amorphous InGaZnO<sub>4</sub>, O atom (bonded to 1 In, 1 Ga and 1 Zn; 2.64 Å from the defect) at an O vacancy holding one H (charge +1; as H on metal; the missing O was bonded to 1 In, 2 Ga and 1 Zn; nearest metals Ga at 1.9 Å, Zn at 2.1 Å, In at 2.3 Å, Ga at 2.5 Å and Ga at 2.9 Å) | LAK on r2SCAN geometries (remark: such values missed their lab check; a learned potential made the glass) | quadrupole coupling C_Q of ¹⁷O: 4.40 MHz
amorphous In-Ga-Zn oxide (In:Ga:Zn = 1:1:2), O atom (bonded to 2 In and 1 Ga; 3.43 Å from the defect) at an O vacancy (charge +2; the missing O was bonded to 1 In, 1 Ga and 2 Zn; nearest metals Zn at 1.7 Å, In at 2.3 Å, Ga at 2.5 Å, Zn at 3.1 Å and Zn at 3.3 Å) | LAK on r2SCAN geometries (remark: such values missed their lab check; a learned potential made the glass; includes a lasting rearrangement of the glass) | quadrupole coupling C_Q of ¹⁷O: 5.12 MHz
amorphous In-Zn oxide (In:Zn = 1:1), O atom (bonded to 2 In and 2 Zn at 1.95 to 2.17 Å), defect-free, quenched sample 2 | r²SCAN (remark: such values missed their lab check; a learned potential made the glass) | quadrupole coupling C_Q of ¹⁷O: 1.77 MHz | field-gradient asymmetry η: 0.52
amorphous InGaO_x (In/Ga = 1/1), O atom (bonded to 2 In and 2 Ga; 2.58 Å from the defect) at an O vacancy holding one H (charge +1; as H on metal; the missing O was bonded to 1 In and 3 Ga; nearest metals Ga at 1.8 Å, In at 2.0 Å, Ga at 2.5 Å, Ga at 2.7 Å and Ga at 3.0 Å) | HSE06 on r2SCAN geometries (remark: such values missed their lab check; a learned potential made the glass) | quadrupole coupling C_Q of ¹⁷O: -3.06 MHz
amorphous indium gallium zinc oxide with an atomic ratio of In:Ga:Zn = 2:3:1, O atom (bonded to 2 In and 1 Ga at 1.85 to 2.21 Å), quenched, defect-free, sample ID 1 | r2SCAN with semicore states (remark: such values missed their lab check; a learned potential made the glass) | quadrupole coupling C_Q of ¹⁷O: -4.28 MHz
amorphous In-Ga oxide (In:Ga = 3:1), O atom (bonded to 2 In and 1 Ga at 1.82 to 2.22 Å), defect-free, quenched sample 4 | LAK on r2SCAN geometries (remark: such values missed their lab check; a learned potential made the glass) | quadrupole coupling C_Q of ¹⁷O: 3.38 MHz
amorphous Ga-Zn oxide (Ga:Zn = 1:5), O atom (bonded to 1 Ga and 2 Zn at 1.87 to 1.96 Å), defect-free, quenched sample 1 | HSE06 on r2SCAN geometries (remark: such values missed their lab check; a learned potential made the glass) | quadrupole coupling C_Q of ¹⁷O: 3.41 MHz
amorphous indium gallium zinc oxide with an atomic ratio of In:Ga:Zn = 5:1:6, O atom (bonded to 1 Ga and 3 Zn at 1.86 to 2.14 Å), quenched, defect-free, sample ID 3 | HSE06 on r2SCAN geometries (remark: such values missed their lab check; a learned potential made the glass) | quadrupole coupling C_Q of ¹⁷O: -3.63 MHz